DFT results

Au₂Sc₂Sn (P4/mbm, #127) by r2SCAN -> Re(ε) at 633 nm 0.46, imaginary relative permittivity (2nk) at 633 nm 27
FeRhV₆ (Cmmm, #65) by r2SCAN -> Re(ε) at 633 nm -9.3, imaginary relative permittivity (2nk) at 633 nm 32
GeLa₄Zn₃ (P4/mmm, #123) by r2SCAN -> Re(ε) at 633 nm -3.2, imaginary relative permittivity (2nk) at 633 nm 22
Al₁₂LaPd₆ (R-3m, #166) by r2SCAN -> Re(ε) at 633 nm 3.1, imaginary relative permittivity (2nk) at 633 nm 28
MgZn2Ga2 (I4/mmm) by r2SCAN -> Re(ε) at 633 nm -9.9, imaginary relative permittivity (2nk) at 633 nm 46
BaSrBiMgO6 (F-43m) by r2SCAN -> Re(ε) at 633 nm 2.4, imaginary relative permittivity (2nk) at 633 nm 0.21
L21 HfNi₂Sn by r2SCAN -> Re(ε) at 633 nm 8.6, imaginary relative permittivity (2nk) at 633 nm 13
In₄Rh₅Zr (P4/mmm, #123) by r2SCAN -> Re(ε) at 633 nm 2.0, imaginary relative permittivity (2nk) at 633 nm 16